DFT results

Tb6Mg23 (Fm-3m, no. 225) / r2SCAN / average volume per atom 25 Å^3/atom